Calculated properties

| Formula | Case | Method | Remark | Transition-state energy relative to that on the clean surface, both referenced to the gas phase [eV] |
|---|---|---|---|---|
| the reaction CO2* → CO* + O* on Si-terminated tetragonal MoSi2(112) precovered with 12.1 O per nm² | 1.24 nm² cell | rev-vdW-DF2 | this method missed its lab check on clean surfaces' barriers; the layer has a lower arrangement that the search missed; the barrier may be too high, as the path starts above the reactants' lowest state; the surface itself rearranges; the layer rearranges into a higher form than its reference, and a lower one may exist; may include a further rebuilding of the surface; it binds differently on the clean surface | 0.94 |